{"formula": "Be3Cd2Mg3S8", "sg": "Cmm2", "xc": "TPSS", "me* [mₑ]": 0.26}